First-principles data

## non-crystalline In–Ga–Zn oxide with [In]:[Ga]:[Zn] = 1:3:6, O atom (bonded to 4 Zn; 3.62 Å from the defect) at an O vacancy (charge +2; the missing O was bonded to 1 Ga and 3 Zn; nearest metals Zn at 1.9 Å, Zn at 2.4 Å, Ga at 2.8 Å, Zn at 3.0 Å and Zn at 3.1 Å)
HSE06 on r²SCAN geometries results
remark: such values missed their lab check; a learned potential made the glass
C_Q (e²qQ/h) of ¹⁷O: 2.33 MHz

## a 5-layer stack of BN in Ab Bc Ca Ac Cb stacking, sites lettered from the bottom, anions in capitals
optB86b-vdW results
remark: not checked against measurements
valence band edge referenced to the upper vacuum level: -5.575 eV
E_C − E_vac,top: -1.605 eV

## nitrogen loss from adsorbed CH2N (CH2N* → CH2* + N*) on the Si/Ti-terminated C54-TiSi2(131) slab with bulk axes a < b < c
harmonic transition-state theory on rev-vdW-DF2 results
remark: this method missed its lab check on barriers
200 °C forward rate constant, log10(k/s⁻¹): -1.2
300 °C forward rate constant, log10(k/s⁻¹): 1.3
400 °C forward rate constant, log10(k/s⁻¹): 3.0
common logarithm of the rate constant of the back reaction in s⁻¹ per site, at 300 °C and unit coverages: -4.3

## MoSi2 in I4/mmm, C11b structure, in compression along [110], other stresses relaxed
r²SCAN results
σ_true (compression positive) at compressive strain ε = 12%: 71.2 GPa
σ_true (compression positive) at compressive strain ε = 14%: 83.3 GPa